First-principles data

Compound; Space group; Method; Direct optical absorption onset E_onset at 10 μm⁻¹ [eV]; 589 nm absorption coefficient due to k-conserving transitions [per μm]; Ideal solar cell efficiency for a 0.5 μm thick absorber with direct absorption only [%]
K2ThTeO6; Fm-3m; r2SCAN shifted to the HSE06 gap; 5.99; 0.00; 0.0